Simulation summary

[PET-OMAD-S (machine-learned potential)] AlZnScO4 (R3m): bulk modulus = 180 GPa
[SG4] BeCd3Se2Te2 (Fmm2): bulk modulus = 51 GPa
[PET-MAD-S 1.6 (machine-learned potential)] Ga3PdSc2 (P3m1): bulk modulus = 89 GPa
[PBEsol] GaRh3CaGe (P-6m2): bulk modulus = 148 GPa
[MACE-MPA-0 (machine-learned potential)] AuHf5 (P4/mmm): bulk modulus = 121 GPa
[HSE06] copper thiophosphate (Cu3PS4) (P-43m): bulk modulus = 77 GPa
[EAM (force field)] Pt5PdAg2 (Amm2): bulk modulus = 232 GPa
[PET-OMat-S (machine-learned potential)] InGeSb2 (R-3m): bulk modulus = 50 GPa
[PBEsol] Zn6CuPd2 (P-62m): bulk modulus = 131 GPa
[SevenNet-l3i5 (machine-learned potential)] VNbHf2N2 (Pm): bulk modulus = 224 GPa
[PBEsol] Ti2Y (R-3m): bulk modulus = 75 GPa
[PBEsol] KRbCs2F4 (P2/m): bulk modulus = 27 GPa